{"compound": "a-SiO2 bearing 4.1 Si–CH3 groups per nm²", "system": "recoil ejection of Si from the surface, single trajectory, Si bonded to 4 O atoms of the slab and 5.60 Å lower than the highest atom, given 28.22 eV of kinetic energy along the outward normal, 1.45 nm² supercell, T = 0 K", "method": "r2SCAN molecular dynamics", "remark": "a learned potential made the glass", "magnetic moment from the spin density inside the Si's atomic spheres at a simulation time of 38.49 fs [μB]": 0.15, "magnetic moment from the spin density inside the Si's atomic spheres at a simulation time of 47.49 fs [μB]": 0.18, "magnetic moment from the spin density inside the Si's atomic spheres at a simulation time of 57.99 fs [μB]": 0.23, "magnetic moment from the spin density inside the Si's atomic spheres at a simulation time of 71.49 fs [μB]": 0.33, "magnetic moment from the spin density inside the Si's atomic spheres at a simulation time of 86.49 fs [μB]": 0.40, "magnetic moment from the spin density inside the Si's atomic spheres at a simulation time of 101.49 fs [μB]": 0.47}